Simulation summary

BaMgSi(001) surface (P4/nmm)
functional: GGA-PBE
work function: 1.70 eV

L10 IrTi(111) surface
functional: GGA-PBE
work function: 3.56 eV

Cu$_2$Y(011) surface (Imma)
functional: r²SCAN
work function: 3.01 eV

NiPZr(10$\bar{1}$2) surface (P6$_3$/mmc), spin-paired calculation
functional: r²SCAN
work function: 3.92 eV

Al$_2$Ge$_2$Mg(01$\bar{1}$1) surface (P$\bar{3}$m1)
functional: r²SCAN
work function: 3.83 eV

hcp Tc (P63/mmc), (10-11) surface
functional: r²SCAN
work function: 4.71 eV
lab value: Tc (P63/mmc): work function 4.88 eV (polycrystal)

B2 AlSc(110) surface
functional: r²SCAN
work function: 3.74 eV

NiReTi$_2$(111) surface (Fm$\bar{3}$m)
functional: r²SCAN
work function: 3.78 eV

VZn (P4/nmm), (001) surface
functional: r²SCAN
work function: 4.38 eV

Al$_3$Co$_2$(0001) surface (P$\bar{3}$m1)
functional: r²SCAN
work function: 4.46 eV

CoPPd(001) surface (P4/nmm), spin-paired calculation
functional: r²SCAN
work function: 4.03 eV

Ta$_2$Si (ditantalum silicide) (I4/mcm), (211) surface plane
functional: r²SCAN
work function: 4.39 eV

AlAu$_3$(100) surface (Pm$\bar{3}$m)
functional: r²SCAN
work function: 4.96 eV

Heusler ScNi2Sn (Fm-3m), (110) surface, no spin
functional: r²SCAN
work function: 3.91 eV

Mn$_{2}$(CN$_{2}$)N (R$\bar{3}$m, No. 166), (10$\bar{1}$4)-oriented surface
functional: r²SCAN
work function: 4.00 eV

MgScTl(10$\bar{1}$2) surface (P6$_3$/mmc)
functional: r²SCAN
work function: 3.91 eV

ZrPd2Si2 (I4/mmm), (103) surface
functional: r²SCAN
work function: 4.42 eV

B2 PdAl (Pm-3m), (111) surface
functional: r²SCAN
work function: 4.53 eV

BNiW(150) surface (Cmcm), spin-paired calculation
functional: r²SCAN
work function: 4.83 eV

MgRuSi (Pnma), (100) surface
functional: r²SCAN
work function: 3.38 eV

Al$_2$BaGe$_2$(001) surface (I4/mmm)
functional: GGA-PBE
work function: 1.85 eV

ScReSi (P-62m), (10-10) surface
functional: r²SCAN
work function: 3.66 eV

B2 InY(211) surface
functional: r²SCAN
work function: 3.28 eV

AlRe$_2$(103) surface (I4/mmm)
functional: r²SCAN
work function: 5.12 eV

PPtZr(10$\bar{1}$2) surface (P6$_3$/mmc)
functional: r²SCAN
work function: 4.11 eV

Au$_2$Ga$_2$Y(114) surface (I4/mmm)
functional: r²SCAN
work function: 3.98 eV

Rh$_2$YZr(110) surface (Fm$\bar{3}$m)
functional: r²SCAN
work function: 3.59 eV

Y3Al (Pm-3m), (110) surface
functional: r²SCAN
work function: 2.72 eV

HfZn (Pm-3m), (211) surface
functional: r²SCAN
work function: 3.89 eV

rock-salt tantalum carbide(100) surface
functional: r²SCAN
work function: 3.59 eV
lab value: TaC (Fm-3m): work function 3.93 eV (298 K)

B33 PdZr(111) surface
functional: r²SCAN
work function: 3.92 eV

YB2C2 (P4/mbm), (111) surface
functional: r²SCAN
work function: 3.34 eV